Simulation summary

clean Si-Co-Si trilayer-terminated CoSi2(111), surface Co atom (bonded to 7 Si, and to Sn of the adsorbate; 0.3 Å below the adsorbate-free surface's top heavy atom) beside intact adsorbed Sn(NMe2)4, coverage 0.91 per nm² by RPBE ΔSCF on r2SCAN+rVV10 geometries (remark: its lab check passed, but had no case like this; partly dissociated, with a bond stretched by over 18%; its calibration, in a metal, may not carry over; at best metastable, as a reacted form is lower) → Co 2p3/2 binding energy (referenced to the Fermi level, calibrated to one measured line) 778.51 eV
clean Co(0001), surface Co atom (bonded to 9 Co, and to Si and Cl of the adsorbate; 0.2 Å above the adsorbate-free surface's top heavy atom; one of 3 alike) beside reacted Si2Cl6 (split into Cl3Si2 (on Co) and 3 × Cl (on Co)), coverage 1.19 per nm² by RPBE ΔSCF on r2SCAN+rVV10 geometries (remark: its lab check passed, but had no case like this; its calibration, in a metal, may not carry over; other products may be lower; about the mean of a spin-split line) → Co 2p3/2 binding energy (referenced to the Fermi level, calibrated to one measured line) 778.12 eV